AlB2-type YB₂; DFT (r2SCAN); shear modulus: 158 GPa; Young's modulus: 360 GPa
Pd₈Cu₂In [#12]; DFT (r2SCAN); shear modulus: 51 GPa; Young's modulus: 139 GPa
Ti₂NiAl₃ [#194]; DFT (r2SCAN); shear modulus: 101 GPa; Young's modulus: 243 GPa
Mo₅As₄ [#87]; r²SCAN+rVV10; shear modulus: 93 GPa; Young's modulus: 235 GPa